compound  symmetry  system  theory  remark  result  measured
CsRbSnBr6  F-43m, cubic  -  DFT-PBE  -  Poisson's ratio (Voigt–Reuss–Hill average) 0.280; vL (polycrystal) 1.887 km s⁻¹; aggregate shear-wave velocity VS 1.043 km s⁻¹; Debye temperature from elastic constants 102.7 K  -
ZrSiO4  F-43m, cubic  (110) biaxial strain, ε = -1.5%  B3LYP  -  calculated direct gap Eg,dir 6.641 eV  -
SrHfO3  R3m, rhombohedral  -  DFT-PBEsol  -  calculated energy band gap 3.87 eV  SrHfO3 (cubic perovskite, Pm-3m): band gap 6.1 eV
Nb2CS2  -  isolated sheet, uniaxial strain of +2% parallel to the shortest primitive vector  DFT-PBE  -  calculated energy band gap 0.00 eV  -
WMo2  Fmmm, orthorhombic  +3% strain applied along the [001] axis  DFT-PBEsol  -  unit cell dimension a 3.116 Å; b-axis length 4.392 Å; c lattice constant 13.70 Å; theoretical density 13.31 g/cm^3; mean nearest-neighbour distance 2.693 Å; smallest first-neighbour distance of molybdenum 2.693 Å  -
TaSnS2  P6_3/mmc, hexagonal  -  DFT-PBEsol  without LO-TO splitting  top zone-centre optical mode 399 cm^-1  -
LaAlO3  I4/mcm, tetragonal  -  DFT (LDA)  doubtful: it includes the strain energy of another functional's geometry  formation enthalpy -3.66 eV/atom  La2Al2O6 (R-3c): formation enthalpy -3588 kJ/mol (298 K)
HgZnNCl  P3m1, trigonal  cell parameters taken from CdZnNCl  PET-OMat-S+D3(BJ) (machine-learned potential)  without LO-TO splitting  top zone-centre optical mode 562 cm^-1  -